Computed values

Task: estimate the DFT-PBEsol result for tetragonal Pt₈Sn (I4/mmm).
Answer: elastic modulus C33 320.3 GPa, elastic modulus C44 79.81 GPa, νH 0.386, longitudinal sound velocity vl (polycrystalline) 4.170 km/s, polycrystalline shear wave velocity 1.795 km/s and ΘD (elastic) 242.5 K